Calculated properties

Q: What does r²SCANh give for Zn3Si2P4Te (C2)?
A: The computed E_gap is 1.8 eV.

Task: estimate the r²SCAN+U result for Ti3V2O11 (C2).
Answer: V/N 12 Å3/atom

Task: estimate the r²SCAN result for TiNbVO6 (P21).
Answer: V/N 11 Å3/atom

Q: What does r²SCAN give for Sc2Ti3O9 (Cc)?
A: The V/N is 11 Å3/atom.

Task: estimate the r²SCAN result for In4Al3P7 (I-4m2).
Answer: V/N 23 Å3/atom

Task: estimate the r²SCAN result for Ba4Ru3O15 (Cmc21).
Answer: modulus of rigidity (G) 13 GPa and Young modulus 34 GPa

Task: estimate the r²SCAN result for Zn4Be3Si3O13 (P-43n).
Answer: V/N 11 Å3/atom

Q: What does r²SCAN+rVV10, with independent particles give for Mn3Al2Si4 (I4/mmm)?
A: The extinction coefficient κ of the film at a wavelength of 365 nm is 2.08 and the film RI at 365 nm is 4.45.

Q: What does r²SCAN give for Rb4SnO4 (P-421c)?
A: The formation enthalpy is -1.6 eV atom⁻¹.

Q: What does r²SCAN give for SiTe2 (P21/c) (temperature: 300)?
A: The c-axis lattice thermal conductivity at 300 K from the Boltzmann transport equation with r2SCAN is 0.70 W/(m·K).

Task: estimate the HSE result for thiospinel ZnCo2S4.
Answer: computed E_g^dir 2.49 eV

Q: What does GGA-PBEsol give for Sr2NbO4 (I4/mmm)?
A: The K_0 is 140 GPa.

Task: estimate the r²SCAN+U result for Au4WO5 (I4).
Answer: modulus of rigidity (G) 30 GPa and Young modulus 84 GPa

Task: estimate the HSE result for ThZrGe2NbN7 (Cmm2).
Answer: magnetic moment 0.0 Bohr magnetons per atom

Task: estimate the r²SCAN result for TbAlB4 (Cmmm).
Answer: D_calc 6.19 g/cm^3, E_compound − E_competing phases 16 meV atom⁻¹ and N(E_F) 0.11 per eV per atom

Task: estimate the r²SCAN result for the RhB (11-21) surface (P-6m2).
Answer: work function 4.7 eV

Q: What does r²SCAN give for K2C6F (P-3m1)?
A: The computed E_gap is 0.0 eV.

Q: What does r²SCAN give for Pb4Sn2VSbO13 (P21) (temperature: 300)?
A: The c-axis lattice thermal conductivity at 300 K from the Boltzmann transport equation with r2SCAN is 1.11 W/(m·K).

Task: estimate the r²SCAN+rVV10 result for RbInBr2 (Pnma).
Answer: modulus of rigidity (G) 8 GPa and Young modulus 19 GPa

Q: What does r²SCAN+rVV10 give for Al2HfS4 (P3m1)?
A: The magnetic moment is 0.0 Bohr magnetons per atom.

Q: What does r²SCAN give for CrTiO3 (R3c)?
A: The K_0 is 224 GPa.

Task: estimate the a model fitted to full electron-phonon transport (PBEsol, on bands fitted to HSE06's, with spin-orbit coupling) result for chalcopyrite CuAlTe2.
Answer: p-type PF_max (averaged over directions, model fitted to full electron-phonon matrix elements) 22 μW/(cm K²)

Q: What does r²SCAN give for NaCaBiN2 (Pmmm)?
A: The V/N is 24 Å3/atom.

Task: estimate the GGA-PBEsol result for the (101) surface of Os8Al4Ge3Si6 (Cc) (remark: may be polar).
Answer: specific surface energy 2.4 J/m^2

Q: What does r²SCAN give for KIn2As2 (R-3m)?
A: The rms electron velocity at the Fermi level is 4.39 10⁵ m/s, the ħω_p,a is 2.40 eV, the plasma frequency along the b axis is 2.40 eV and the plasma frequency ω_p along c is 1.08 eV.

Task: estimate the r²SCAN result for NiPd3 (I4/mmm).
Answer: magnetic moment 0.5 Bohr magnetons per atom

Q: What does an optimally tuned hybrid with spin-orbit coupling give for Ba3TeO6 (I4/m)?
A: The computed E_gap is 6.0 eV.

Task: estimate the r²SCAN result for Na2BaMo2O8 (C2/c).
Answer: computed E_gap 5.0 eV

Task: estimate the r²SCAN result for VWTc2 (Fm-3m).
Answer: magnetic moment 0.1 Bohr magnetons per atom

Task: estimate the r²SCANh result for NdNOF4 (P21/m) (remark: 4f levels left out).
Answer: computed E_g^dir 4.40 eV

Q: What does r²SCAN give for the alpha-VIr (110) surface (Cmmm)?
A: The work function is 4.6 eV.

Task: estimate the r²SCAN+rVV10 result for PbPoO3 (R3c).
Answer: magnetic moment 0.0 Bohr magnetons per atom